Computed values

ZrCu2 [P6/mmm] / r²SCAN / mean Bader basin volume (Zr) 14.4 Å³ / mean Bader basin volume (Cu) 15.5 Å³
CuAg2LaF8 [P-1] / r²SCAN / bulk modulus 69 GPa
AuCuNa4P2 [C2/m] / r²SCAN / distance to the next valence band 0.05 eV
Ga3IrNi2 [P4/mmm] / r²SCAN / field gradient Vzz (Ni) -1.44 ×10²¹ V/m² / field gradient's asymmetry (Ni) 0.00 / quadrupole coupling size (Ni) 5.62 MHz / highest NQR line (Ni) 2.81 MHz